Simulation summary

Within PBEsol on HSE06 geometries, a Rh_Si center in diamond cubic Si (charge 0, spin 1/2, about C3v symmetry, nucleus: Si with 4 Si at 2.34 to 2.35 Å, 2.34 Å from the atom with the most spin, mean of 3 alike) (remark: sensitive to the k-mesh; the isotropic part lacks core polarization) is found to have a Si-29 contact hyperfine constant of 1.31 MHz and a ²⁹Si anisotropic HFCC A_aniso (A∥ = A_iso + 2A_aniso) of 0.40 MHz.